- LaY2Pd9 [P4/mmm]: r2SCAN+D3(BJ) density of states within about 0.4 eV of the Fermi level 0.393 states/eV per atom
- V4NiGaC2 [P-6m2]: TM density of states within about 0.4 eV of the Fermi level 0.610 states/eV per atom
- TiNiP [Pnma], aluminum dopant on a nickel site (AlNi), site fraction 1/8: hybrid DFT (HSE06) density of states within about 0.4 eV of the Fermi level 0.400 states/eV per atom
- Sb3AsTe3 [C2/m], neutral antimony-on-arsenic antisite (SbAs), 42-site supercell: r2SCAN+D3(BJ) density of states within about 0.4 eV of the Fermi level 0.167 states/eV per atom